| crystal | space group | system | functional | remark | result |
|---|---|---|---|---|---|
| a bilayer of PtSSe (S-Pt-Se from the bottom) on PtS2 sliding from AbC AbC to AbC BcA stacking | - | sites lettered from the bottom, anions in capitals, strained to a common lattice | rev-vdW-DF2 | not checked against measurements | unit cell length a 3.585 Å; electrostatic potential step change (top − bottom, in vacuum) 20.1 mV; reversible 2D polarisation P<sub>⊥</sub> (half the absolute change in perpendicular dipole moment per unit area) 0.089 pC/m |
| wurtzite GaN | P6<sub>3</sub>mc, hexagonal | Li<sub>Ga</sub>-H<sub>i</sub> pair, charge +1, spin 1, about Cs symmetry, nucleus: Ga with 4 N at 1.91 to 1.96 Å, 3.84 Å from the atom with the most spin, mean of 2 alike | DD-PBE0 on HSE06 geometries | - | e²qQ/h for ⁶⁹Ga -13.3 MHz; ∫(ρ↑ − ρ↓) dV over the atom's Voronoi cell 0.000 electrons |